Simulation summary

BeCl6SbTl (P3), two-dimensional (2D) nanosheet, 1 layer
functional: LDA
remark: doubtful
valence band maximum below the vacuum level: 4.1 eV

Ag3Al4GaSr2 (P-4m2), neutral silver vacancy (4-fold site), 30-atom cell
functional: HSE
electronic DOS in a window of about ±0.4 eV centered on the Fermi energy: 0.385 states/eV per atom

CsRbSnI6 (F-43m), Ga substituting for Sn, 1 in 4
functional: LDA
substitution energy: 0.3 eV

Ba2O5Sc2 (Pbam), phosphorus substituting for oxygen (site 2 of 3), 1 in 20
functional: r2SCAN+D3(BJ)-ATM
substitution energy: 6.6 eV